* CaNiCl4 (I4/mcm, tetragonal): HSE06 (remark: doubtful: two programs disagree under PBEsol) computed bandgap energy 3.00 eV
* Cd3MgS3Te (P3m1, trigonal), at p = 4 GPa: TPSSh computed bandgap energy 1.03 eV
* Ag2MgSiO4 (I-4, tetragonal), at p = 8 GPa: DD-RSH-CAM computed bandgap energy 3.82 eV
* 2H-WTe2 (P63/mmc), +0.75% uniaxial strain along [11-20]: TASK computed bandgap energy 1.11 eV; vs experiment: WTe2 (1T', 6-layer polytype): band gap 0.06 eV (quantum spin Hall monolayer on bilayer graphene/6H-SiC, scanning tunneling spectroscopy)
* In3Al2Sb3As2 (Cm, monoclinic), +2% biaxial strain parallel to (001), zero out-of-plane strain: r²SCAN computed bandgap energy 0.32 eV
* Cd3HfSe2Br6 (P2_1/c, monoclinic), with the lattice vectors of Hg3HfSe2Br6: HSE06 computed bandgap energy 3.33 eV
* C20H12N4NiS8 (P-1, triclinic), at p = 4 GPa: PBEsol+DMFT computed bandgap energy 0.00 eV
* ZnSnS3 (R-3, rhombohedral): LDA computed bandgap energy 1.04 eV
* Cd3Sn2Se2Te3 (C2/m), +0.75% biaxial strain in the (001) plane: r²SCAN computed bandgap energy 0.00 eV
* Mg4TeSeS10 (P-1, triclinic), at p = 2 GPa: HSE06 computed bandgap energy 0.00 eV
* Sr2Ca2Ga3GeN4 (Pm), on the lattice of Sr2Ca2Si3GeN4: MS-B86bl computed bandgap energy 0.00 eV
* Tl2PuCl6 (P-3m1, trigonal): HLE17 computed bandgap energy 0.78 eV
* SiO2 (I41/amd), -0.5% uniaxial strain along [100]: DD-RSH-CAM computed bandgap energy 11.82 eV; vs experiment: unstrained SiO2 (amorphous, fused silica): band gap 9.0 eV (298 K)
* AgSbS2 (Pnma), +1% biaxial strain in the (010) plane: LDA computed bandgap energy 0.99 eV; vs experiment: unstrained AgSbS2 (phase not stated): band gap 1.72 eV
* Sn3TeSe5 (R3, rhombohedral): r2SCAN-L computed bandgap energy 0.56 eV
* kesterite-type CZTS, uniaxial strain ∥ [110]: -1.2%: PBEsol computed bandgap energy 0.17 eV
* Ti3Sb4 (I4/mmm): r²SCAN computed bandgap energy 0.00 eV
* Mg2Sn3ZnO6 (Pm, monoclinic): HSE06 computed bandgap energy 1.85 eV
* PbSn2Se3 (Immm, orthorhombic): r2SCAN+rVV10 computed bandgap energy 0.00 eV
* Pb3SiO5 (I4/mcm, tetragonal): RS-DDH computed bandgap energy 2.78 eV
* CuV3O8 (C2/m, monoclinic), under biaxial strain of -0.5% in the (010) plane: HSE06 (remark: doubtful) computed bandgap energy 2.31 eV
* LaMoAl4 (Pmma, orthorhombic), with the lattice vectors of LaFeAl4: PBEsol+DMFT computed bandgap energy 0.00 eV
* Pb4SSe2Te (Imma, orthorhombic), Imma chemical order, 46% hetero-pairs: LAK computed bandgap energy 0.76 eV
* PtPd3Ni4 (I4/mmm), +3% biaxial strain in the (001) plane, other dimensions held: PBEsol computed bandgap energy 0.00 eV